DFT (r2SCAN) predicts that a Ga atom (bonded to 4 O; 3.44 Å from the defect) at an O vacancy holding one H (charge +1; as H on metal; the missing O was bonded to 3 Ga; nearest metals Ga at 1.8 Å, Ga at 1.8 Å, Ga at 3.3 Å, Ga at 3.4 Å and Ga at 3.4 Å) in amorphous InGaZnO_x (In/Ga/Zn molar ratio 1/3/2) (remark: such values missed their lab check; a learned potential made the glass) has a quadrupole coupling C_Q of ⁷¹Ga of 23.4 MHz and a field-gradient asymmetry η of 0.51. HSE06 ΔSCF on r2SCAN+rVV10 geometries predicts that a surface Y atom (bonded to 5 O, and to O of the adsorbate; 0.8 Å below the adsorbate-free surface's top heavy atom) beside reacted acetylacetone (enol) (split into C5H7O2 (on Y) and H (on O)) on C-type (bixbyite) Y2O3(111) without adsorbates (coverage 0.52 per nm²) (remark: its lab check passed, but had no case like this; its calibration, in a metal, may not carry over; other products may be lower; less sure for a transition metal in a compound) has a core-level Y 3d5/2 binding energy (from the vacuum level of the adsorbate-free surface, calibrated to one measured line) of 161.24 eV. HSE06 on r2SCAN geometries gives SiGe (F-43m) with 6.25% of the Si atoms replaced by N (1.5×10²¹ cm⁻³) (ordered alloy, periodic array of neutral dopants, at the undoped r2SCAN lattice, no spin-orbit coupling) (remark: not checked against measurements; unreliable, as the coarse k-mesh may polarize the carriers falsely; its carriers are neither clearly free nor bound) a spin splitting of the valence band edge (minority minus majority) of 0.012 eV. DFT (r2SCAN) gives cleavage fracture on (110) planes in barium tin oxide (Pm-3m, #221) (cubic perovskite structure, a cut that shares one atomic plane's atoms between the two sides, with O outermost on both sides) (remark: this cut was chosen for its relaxed work, and a flat one may break fewer bonds) a rigid separation energy (at a rigid opening of 0.15 Å) of 0.122 J/m², a rigid separation energy (at a rigid opening of 0.3 Å) of 0.412 J/m², a rigid separation energy (at a rigid opening of 0.45 Å) of 0.781 J/m², a rigid separation energy (at a rigid opening of 0.53 Å) of 0.988 J/m², a rigid separation energy (at a rigid opening of 0.6 Å) of 1.170 J/m² and a rigid separation energy (at a rigid opening of 0.8 Å) of 1.670 J/m². r2SCAN ΔSCF gives a Ga atom (neighbours O at 1.84, 1.85, 1.86 and 1.88 Å; nearest metal Ga at 3.16 Å; 2.27 Å from the defect) at an O vacancy (charge +2; the missing O was bonded to 1 In and 2 Ga; nearest metals Ga at 1.9 Å, In at 2.2 Å, Ga at 2.3 Å, Ga at 3.2 Å and Ga at 3.3 Å) in amorphous indium-gallium oxide (1:5 In:Ga) (remark: not checked against measurements; a learned potential made the glass; without the cell's charged background, about 0.2 eV higher per unit of positive charge) a core-level Ga 2p binding-energy shift (relative to its element's mean in the defect-free film) of 0.61 eV. r2SCAN on r2SCAN+rVV10 geometries predicts that a surface O atom (bonded to 2 Hf, and to Mg of the adsorbate; level with the adsorbate-free surface's top heavy atom) beside intact adsorbed MgCp2 on bare monoclinic HfO2(-111) (coverage 0.76 per nm²) (remark: partly dissociated, with a bond stretched by over 18%) has a Bader charge of O (ground state) of -1.35 e and a Bader charge of O (with the core hole, counting its charge) of -0.80 e. DFT (r2SCAN) predicts that a V_N center in c-boron nitride (net spin 1 μB at charge 0 and 0 μB at charge -1) (remark: this method missed its lab check) has a transition level above valence band (0/-1) of 4.18 eV and a transition level below conduction band (0/-1) of 0.81 eV. DFT-PBEsol gives Si substituting for Cu at the Σ5 (210)[001] symmetric tilt grain boundary in fcc Cu (one Si atom per 0.14 nm² of boundary, pulled along its normal at 0 K with the lateral lattice held, 30-site bicrystal 3.6 Å across at its narrowest with boundaries 12 Å apart) (remark: not checked against measurements; usually a few % past an instability) an ideal tensile strength (the highest normal stress) of 19.1 GPa. r2SCAN with HSE06 band edges predicts that an Y_Ti center in anatase (titania) (in the growth that favours it most, with chemical potentials relative to the elements of -8.46 eV for Y and -7.8 eV for Ti) (remark: not checked against measurements) has a formation energy with Fermi level at valence band top (charge +2) of 1.50 eV, a formation energy with Fermi level at valence band top (charge +1) of 2.13 eV and a formation energy with Fermi level at valence band top (charge 0) of 3.05 eV. r2SCAN on HSE06 geometries predicts that the B_Si-N_O complex in sinoite (disilicon dinitride oxide) (charge +1, spin 1/2, about C1 symmetry, nucleus: Si with 1 O at 1.60 Å and 3 N at 1.69 to 1.83 Å, 2.74 Å from the atom with the most spin) (remark: the isotropic part lacks core polarization) has an isotropic ²⁹Si hyperfine coupling a of -32.6 MHz and an axial ²⁹Si hyperfine coupling b (A∥ = a + 2b) of -3.46 MHz. harmonic transition-state theory on r2SCAN+rVV10//rev-vdW-DF2 predicts that SiH2Cl2* → SiHCl2* + H* on Co/Si-terminated CoSi(100) with 2.6 acac per nm² (1.56 nm² cell, acac: acetylacetonate) (remark: the same calculation in rev-vdW-DF2 missed its lab check on clean surfaces' barriers; any barrier to entering the layer is left out; the slab's lower magnetic state isn't used) has a log10 of the reaction probability per collision from the gas (300 °C, if the layer doesn't block it) of -0.2. rev-vdW-DF2 gives the band of the antisymmetric Hf-Cl stretch of Cl bonded to Hf (one mode per cell) at the reacting site after the step Sn-O-H* + HfCl4 → Sn-O-HfCl3* + HCl (earlier: SnCl4 binds at O-H and loses Cl as HCl, then H2O replaces the grafted group's Cl with OH, releasing HCl (three times)) on α-cristobalite SiO2(101) surface with 4.9 single silanol groups per nm² (1.6 nm² cell) (remark: not checked against measurements; the product may have lower forms; less sure, as it couples to atoms that were held) an infrared intensity (per cell, field normal to the surface) of 0.3 km/mol. ωB97M-V/SMD//B3LYP-D4 predicts that the aqueous reaction H2O2 + Ti(OH)(OSiH3)3 → Ti(OH)(OOH)(OSiH3)2 + SiH3(OH) (undissociated molecules at 1 mol/L in pure water, no explicit solvent) (remark: checked against only a few measurements) has a Gibbs energy of reaction at 25 °C of 14.5 kJ/mol and an electronic energy of reaction of 9.3 kJ/mol. DFT (r2SCAN) gives Si replacing Hf near the interface of an amorphous HfO2 layer on amorphous SiO2 (0.3 Å into the amorphous HfO2 from interface 2, at a site bonded to 7 O) (remark: one site in one model; shallow levels aren't counted) a stable charge with the Fermi level at the VBM of amorphous HfO2 of 2 e and a stable charge with the Fermi level at the CBM of amorphous HfO2 of -2 e. r2SCAN with half a core hole gives the mean spectrum of 8 random O atoms in amorphous InGaZnO_x (In/Ga/Zn molar ratio 2/1/2) (defect-free, quenched sample 7, 1 eV broadening, energy scale calibrated to ZnO's measured peak) (remark: such values missed their lab check; a learned potential made the glass) an onset of the O K-edge absorption (where the cross-section reaches 0.25 Mb) of 531.72 eV, a centroid of the O K-edge absorption (over 528 to 548 eV) of 538.78 eV, a peak energy of the O K-edge absorption (1st of 2 peaks) of 535.1 eV and a peak energy of the O K-edge absorption (2nd of 2 peaks) of 538.7 eV. optB88-vdW//rev-vdW-DF2 gives the reaction Ta(N(CH3)2)5(NH2)* + H* → Ta(N(CH3)2)4(NH2)* + HN(CH3)2* on N-terminated ε-TaN(10-11) (remark: this method puts whole depositions too far uphill) a reaction energy (each species adsorbed separately) of -1.62 eV. DFT (r2SCAN) predicts that an O atom (bonded to 3 Ga; 3.37 Å from the defect) at an O vacancy holding one H (charge -1; as H on metal; the missing O was bonded to 3 Ga; nearest metals Ga at 1.7 Å, Ga at 1.7 Å, Ga at 2.0 Å, Ga at 3.3 Å and Ga at 3.3 Å) in amorphous Ga2O3 (remark: such values missed their lab check; a learned potential made the glass; metals trap two of the electrons) has a quadrupole coupling C_Q of ¹⁷O of 6.07 MHz and a field-gradient asymmetry η of 0.12. PBEsol on HSE06 geometries gives interstitial H (charge +1; 0.1 Å into the amorphous SiO2 from the interface; nearest its centre are H at 0.0 Å, Si at 1.5 Å and O at 2.3 Å) in a stack of SiO2/Si(110) (remark: atoms' shifts narrowly missed their lab check; one small model of the interface) an initial-state Si 2p binding-energy shift caused by the defect (one atom 3.5 Å from the defect's centre, the lower in value of 2 sorts there) of 0.36 eV and an initial-state Si 2p binding-energy shift caused by the defect (one atom 3.5 Å from the defect's centre, the higher in value of 2 sorts there) of 0.44 eV. PBEsol ΔSCF on r2SCAN+rVV10 geometries predicts that a surface Zn atom (bonded to 3 O, and to Cl of the adsorbate; 0.1 Å above the adsorbate-free surface's top heavy atom) beside reacted SiMe3Cl (split into C3H9Si (on O) and Cl (on Zn)) on bare wurtzite ZnO(10-10) (coverage 0.75 per nm²) (remark: its lab check passed, but had no case like this; other products may be lower) has a core-level Zn 2p3/2 binding-energy shift (relative to the substrate's own line) of 0.95 eV. r2SCAN+rVV10 predicts that Mg/W co-substituted AlN in the layered hexagonal phase, kept flat, with cation-site fractions of 25% and 8.33%, respectively (stress-free, one quasi-random Al32Mg12W4N48 cell) (remark: not checked against measurements; a structure has almost no gap, so the k-mesh may be too coarse) has an energy relative to the wurtzite phase of 100.8 meV per formula unit. DFT (r2SCAN) gives interstitial C at the coincidence interface of Si-terminated CoSi2(111) with N-terminated wurtzite AlN(000-1) (one solute atom per 1.10 nm², matched at 9:13 surface cells, rotated by 13.9°, AlN strained by 0.7% and 0.7%) (remark: not checked against measurements; an idealized interface, with no sites tried inside the AlN; it's nearly two separate defects in one place; on the faces it's nearly two separate defects; the conductor would break within itself first; includes a transfer of charge that parted faces wouldn't have) a free-surface segregation energy from its most stable form, which pushes one Co off its site into an interstice, in bulk CoSi2 (negative if bound) (solute on the AlN fracture surface) of -3.61 eV. transition-state theory on r2SCAN+rVV10 with PBEsol's prefactor gives a single Zr adatom at a B step (with a triangular microfacet) of Ti(0001) (remark: this method missed its lab check on barriers) a rate per path of hopping along the step's foot (25 °C) of 5.9e+07 s⁻¹, a rate per path of hopping along the step's foot (100 °C) of 4.8e+08 s⁻¹, a rate per path of hopping along the step's foot (250 °C) of 5.1e+09 s⁻¹ and a rate per path of hopping along the step's foot (400 °C) of 1.9e+10 s⁻¹. r2SCAN+rVV10//rev-vdW-DF2 predicts that the reaction Ir(EtCp)(cod)* → Ir(cyclo[CCH2CH2CHCHCH2CH2CH])(EtCp)* + H* on Ir(211) precovered with 5.5 H per nm² (1.82 nm² cell, cod: 1,5-cyclooctadiene) (remark: the same calculation in rev-vdW-DF2 missed its lab check on clean surfaces' barriers; an adsorbate's ring lies on the surface, and has nearly left its metal; the barrier may be far too high, as the path may not begin at the reactant's lowest pose) has an activation barrier from the adsorbed reactant of 0.65 eV. optB88-vdW//rev-vdW-DF2 gives SiH2I* on Si-terminated tetragonal WSi2(112) with O* preadsorbed at 12.9 nm⁻² (1.24 nm² cell) (remark: the same calculation in rev-vdW-DF2 missed its lab check on clean surfaces; the surface itself rearranges; an adsorbed state may be short-lived; may include a further rebuilding of the surface) a change in adsorption energy from the clean surface (positive if weaker) of 0.44 eV. rev-vdW-DF2 gives the reaction Rh(cod)(Cp)* → Rh(cyclo[CCHCHCHCH])(cod)* + H* on Rh(111) precovered with 7.6 O per nm² (1.57 nm² cell, cod: 1,5-cyclooctadiene) (remark: this method missed its lab check on clean surfaces' barriers; the layer rearranges into a higher form than its reference, and a lower one may exist; the layer has a lower arrangement that the search missed; the search may have missed a lower arrangement of the layer) an activation barrier from the adsorbed reactant of 0.58 eV. rev-vdW-DF2 predicts that the reaction (Cp)* → CHCHCHCHCH* on Co/Si-terminated CoSi2(110) has a C-C distance in the transition state (breaking bond) of 2.19 Å, a magnitude of the transition state's imaginary frequency (rigid slab) of 224 cm-1, a net Bader charge on the adsorbate in the transition state of -1.66 e and a zero-point correction to the forward barrier of -0.09 eV. G0W0@ωB97X-D3(BJ)//ωB97X-D3(BJ) gives gaseous GaCl2(OMe) (name: dichloro(methoxo)gallium) (remark: not checked against measurements) a binding energy of occupied level 8 (counted from the highest, with levels of like energy grouped) of 15.8 eV, a binding energy of occupied level 9 (counted from the highest, with levels of like energy grouped) of 17.0 eV, a binding energy of occupied level 10 (counted from the highest, with levels of like energy grouped) of 22.5 eV, a binding energy of occupied level 11 (counted from the highest, with levels of like energy grouped) of 25.0 eV, a binding energy of occupied level 12 (counted from the highest, with levels of like energy grouped) of 25.4 eV and a binding energy of occupied level 13 (counted from the highest, with levels of like energy grouped) of 27.9 eV. DFT (r2SCAN) predicts that the C_i-O_i defect pair in cobalt (Fm-3m, #225) (108-site supercell, 4.31 Å apart, sharing no host neighbours, C beside 6 Co, O beside 6 Co) (remark: not checked against measurements; r2SCAN overstates cobalt's moment) has a binding energy (positive if they attract) of 0.022 eV. rev-vdW-DF2//r2SCAN+rVV10 gives the etch reaction PbF2(s) + 2 pyridine(g) → PbF2(py)2(g) (py = pyridine) of PbF2 bulk (Fm-3m) (remark: only r2SCAN+rVV10 has a lab check's verdict) an overall reaction energy per atom removed of 0.86 eV. DFT (r2SCAN) gives the In_Si-Se_Si complex in silicon (net spin 0 μB at charge +1 and 1 μB at charge 0) (remark: such barriers missed their lab check, and real ones can be far lower) a Marcus capture barrier (electron capture at charge +1) of 0.09 eV, a classical capture barrier from the configuration-coordinate curves (hole capture at charge 0) of 1.79 eV and a Marcus capture barrier (hole capture at charge 0) of 1.94 eV. optB88-vdW//rev-vdW-DF2 predicts that splitting of chemisorbed CH3C(CH3)N into adsorbed CH3CCH3 and a nitrogen adatom on Al-terminated Ni2Al3(10-11) (remark: not checked against measurements) has a reaction energy (each species adsorbed separately) of -0.91 eV. PBE0-D3(BJ)/SMD//B3LYP-D4 with no outer waters gives the aqueous conversion of [Cu(C10H8N2)(H2O)2]⁺ (distorted tetrahedral, singlet, ligand bound by 2 ring N) to [Cu(C10H8N2)(H2O)]⁺ (trigonal planar, singlet, ligand bound by 2 ring N) (balanced by liquid water; ligand, in any protonation state: 2,2′-bipyridine) (remark: not checked against measurements) a standard Gibbs energy change at 25 °C of -5.6 kJ/mol.